Crystal, Case, Method, Remark, "O 1s binding energy shift without final-state effects, relative to the O average in the defect-free film [eV]", Initial-state O 1s core-level shift (CLS) from the same atom's binding energy in the pristine structure [eV]
amorphous In-Ga oxide (In:Ga = 1:5), "O atom (bonded to 1 In and 2 Ga; 1.76 Å from the defect) at interstitial H (charge +1; as a hydroxyl; nearest metals Ga at 2.5 Å, In at 2.6 Å, Ga at 2.6 Å, Ga at 2.7 Å and In at 2.8 Å)", r2SCAN meta-GGA, "not checked against measurements; a learned potential made the glass; without the cell's charged background, about 0.2 eV higher per unit of positive charge; with the core hole its sign may differ", 0.18, 0.37